DFT results

[r2SCAN + transition-state theory] H_i defect in amorphous In-Ga-Zn oxide, cation ratio In:Ga:Zn = 10:1:1, 177-atom model no. 5 (remark: a learned potential made the glass; the activation energy is too high, to judge by measurements): activation energy of the defect's diffusivity (charge +1, 100 to 400 °C) = 1.09 eV, log10 of the diffusivity's Arrhenius prefactor in cm²/s (charge +1, 100 to 400 °C) = -1.5
[r2SCAN + transition-state theory] H_i defect in amorphous In-W-Zn oxide, cation ratio In:W:Zn = 3:1:2, 155-atom model no. 1 (remark: a learned potential made the glass; the activation energy is too high, to judge by measurements on In-Ga-Zn oxides): activation energy of the defect's diffusivity (charge +1, 100 to 400 °C) = 1.01 eV, log10 of the diffusivity's Arrhenius prefactor in cm²/s (charge +1, 100 to 400 °C) = -2.1